Calculated properties

| Compound | Space group | System | measured | Theory | Remark | Result |
|---|---|---|---|---|---|---|
| (001) orthorhombic lanthanum scandate surface | - | 5.6-Å-thick slab | - | PBEsol | - | ionization potential 5.6 eV |
| (11-20) w-boron nitride surface | P6_3mc | 12.8-Å-thick slab | - | non-SCC DFTB+LJ (tight binding) | - | surface energy 1.5 J/m² |
| TaNiSi | F-43m | (110) surface, 9.9 Å film | - | PBEsol | - | work function 4.8 eV |
| tetragonal tin monoxide | - | atomically thin sheet, N = 3 layers | - | optB88-vdW | - | cleavage energy 0.5 J/m² |
| (0001) hcp manganese surface | - | 8.0-Å-thick slab | Mn (I-43m): work function = 3.91 eV (thermionic) | r2SCAN | doubtful | work function 5.1 eV |
| Li | Fm-3m | - | - | LDA | - | density of states within about 0.2 eV of the Fermi level 0.488 states/eV per atom; mean Fermi velocity 7.854 10⁵ m/s |
| CaC2 | Cmcm | - | - | PBE | - | density of states within about 0.2 eV of the Fermi level 0.186 states/eV per atom |
| monoclinic zirconium titanate (ZrTiO4) | Cm | vanadium substituting for Ti (4-fold site), 25% V doping | - | PBEsol | - | net spin moment of the cell 1 μB |